Simulation summary

Si(111)–CH3 (ε = −3%) by our DFT code (LDA) -> grafting energy 0.267 eV per site, ionisation potential 3.53 eV
(2/3 CN + 1/3 P)/3C-SiC(111) (C face, ε = +2.5%) by our DFT code (LDA) -> grafting energy 0.0377 eV per site, ionisation potential 10.2 eV, electron affinity 9.04 eV
⅓ Cl + ⅓ F + ⅓ H on diamond (111) at +1.1% strain by GGA-PBEsol -> grafting energy 0.838 eV per site
Si(111) with mixed As/OH/Sb termination (1/3 ML each) under +1.4% strain by GGA-PBEsol -> grafting energy -0.559 eV per site
Br-terminated Si-face 3C-SiC(111) under −2% strain by our DFT code (LDA) -> grafting energy 0.195 eV per site
Si(111) with mixed Cl/F/NC termination (1/3 ML each) under +3% strain by our DFT code (LDA) -> grafting energy -0.628 eV per site, ionisation potential 7.00 eV, electron affinity 6.73 eV
Si(111) surface with 2/3 ML F and 1/3 ML SH by VASP (PBE) -> grafting energy -0.695 eV per site, ionisation potential 5.83 eV, electron affinity 5.26 eV
(111) silicon face of cubic SiC strained by −0.5% and functionalized with one-third of a monolayer each of bromine, hydrogen and OLi groups by GGA-PBEsol -> grafting energy -0.869 eV per site